Compound & Space group & System & Theory & Result \\
\hline
Ti₂N₂ClBr & #25 & - & LDA & atomic volume 16.2 A^3/atom \\
half-Heusler YPtBi & - & uniaxially strained by +1% along [111] & PET-MAD-S 1.6+D3(BJ) (machine-learned potential) & strain energy per atom 0.735 meV atom⁻¹; uniaxial normal stress (compression negative) 0.958 GPa \\